DFT results

## bixbyite In₂O₃, complex formed by F in an interstitial position and Zn on the In site, charge -1, spin 1/2, on the In site with 6 O at a mean 2.18 Å, about C1 symmetry, nucleus: In with 1 F at 2.15 Å and 6 O at 2.15 to 2.28 Å, 2.2 Å from the atom with the most spin
hybrid DFT (HSE06) results
remark: the isotropic part lacks core polarization
principal ¹¹⁵In hyperfine value (smallest in size): -69.6 MHz
principal ¹¹⁵In hyperfine value (middle in size): -70.9 MHz
principal ¹¹⁵In hyperfine value (largest in size): -73.8 MHz

## zinc-blende InP (F4̄3m), complex formed by S on the P site and O on the P site, charge +1, spin 1/2, about Cs symmetry, nucleus: In with 4 P at 2.55 to 2.58 Å, 4.39 Å from the atom with the most spin, mean of 2 alike
hybrid DFT (HSE06) results
remark: this charge is never the stable one; the isotropic part lacks core polarization
principal ¹¹⁵In hyperfine value (smallest in size): 99.3 MHz
principal ¹¹⁵In hyperfine value (middle in size): 101 MHz
principal ¹¹⁵In hyperfine value (largest in size): 114 MHz

## InGaZnO₄ (P2/m), complex formed by the In vacancy and W on the In site, Ga and Zn ordered in rows, charge -1, spin 1/2, on the In site with 6 O at a mean 2.19 Å and the In site with 6 O at a mean 2.19 Å, about C1 symmetry, nucleus: In with 6 O at 2.09 to 2.25 Å, 3.27 Å from the atom with the most spin
hybrid DFT (HSE06) results
remark: sensitive to the k-mesh; the isotropic part lacks core polarization
principal ¹¹⁵In hyperfine value (smallest in size): 533 MHz
principal ¹¹⁵In hyperfine value (middle in size): 534 MHz
principal ¹¹⁵In hyperfine value (largest in size): 556 MHz